{"formula": "Heusler MnNi₂Sb", "xc": "the study of a magnetic slab (r²SCAN)", "surface enhancement of the magnetic moment of the most magnetic element [Bohr magnetons]": 0.26}
{"formula": "cubic V-Fe-Co-Ga compound VFeCoGa", "sg": "F-43m", "xc": "the study of a magnetic slab (r²SCAN)", "surface enhancement of the magnetic moment of the most magnetic element [Bohr magnetons]": 0.78}